Crystal; Symmetry; Case; Functional; Remark; Principal ²⁹Si hyperfine value (smallest in size) [MHz]; Principal ²⁹Si hyperfine value (middle in size) [MHz]; Principal ²⁹Si hyperfine value (largest in size) [MHz]
beta-Si3N4; P63/m; Si on N's site next to Ti on Si's site, charge +3, spin 1, on the N site with 3 Si at a mean 1.74 Å, about Cs symmetry, nucleus: Si with 4 N at 1.72 to 1.80 Å, 3.67 Å from the atom with the most spin, mean of 2 alike; hybrid DFT (HSE06); the isotropic part lacks core polarization; -2.29; -2.39; -3.61
4H-silicon carbide; -; arsenic–scandium defect pair (As_Si–Sc_Si), 4H polytype, charge +1, spin 1/2, on the hexagonal site of Si and the quasi-cubic site of Si, about Cs symmetry, nucleus: Si with 4 C at 1.86 to 1.88 Å, 1.86 Å from the atom with the most spin, mean of 2 alike; hybrid DFT (HSE06); the isotropic part lacks core polarization; 27.9; 28.9; 30.4